First-principles data

We ran r2SCAN+rVV10 on a short-circuited thin-film capacitor of (001)-oriented P4mm BaTiO3 contacted by the SrO planes of two SrRuO3(001) electrodes (17 cation planes thick, ending in TiO2, cubic perovskite SrRuO3 strained to fit the film, abrupt single-domain model, with Hf in place of all the outermost cations at its top interface, polarized away from the top interface, planes counted from the interface that the polarization points away from) (remark: not checked against measurements) and found that its mean cation Bader charge in cation plane 7 is 2.30 e, its mean cation Bader charge in cation plane 8 is 1.56 e, its mean cation Bader charge in cation plane 9 is 2.30 e, its mean cation Bader charge in cation plane 10 is 1.56 e, its mean cation Bader charge in cation plane 11 is 2.30 e and its mean cation Bader charge in cation plane 12 is 1.56 e.
When a carbon–hydrogen defect pair (C_O–H_i) in bixbyite diindium trioxide (Ia-3) (in its lowest form at each charge) is calculated with HSE06 hybrid DFT (remark: not checked against measurements), the lowest principal value of the elastic dipole (positive if it expands the crystal) (charge -1, Fermi level at the valence band top) is 7.3 eV, the middle principal value of the elastic dipole (positive if it expands the crystal) (charge -1, Fermi level at the valence band top) is 8.4 eV and the highest principal value of the elastic dipole (positive if it expands the crystal) (charge -1, Fermi level at the valence band top) is 9.2 eV.